Simulation summary

PET-MAD-S 1.6 (machine-learned potential) run on V5Ga2Si in #140 finished: bulk modulus = 172 GPa
SevenNet-0 (machine-learned potential) run on Ge6TeSe5 in #8 finished: bulk modulus = 28 GPa
SevenNet-0 (machine-learned potential) run on MgLaPd2Al in #129 finished: bulk modulus = 74 GPa
PET-MAD-S 1.6 (machine-learned potential) run on ZrScPd16 in C2/m finished: bulk modulus = 156 GPa
GFN1-xTB (tight binding) run on B5N2P2As in #119 finished: bulk modulus = 210 GPa
PET-OMat-S (machine-learned potential) run on SrCd6Ag4 in #187 finished: bulk modulus = 52 GPa
DFT-HSE06 run on Ca2MgAg4Al3 in #115 finished: bulk modulus = 57 GPa
PET-OMAD-S+D3(BJ) (machine-learned potential) run on Ca4Mg2As2BiSb in #8 finished: bulk modulus = 43 GPa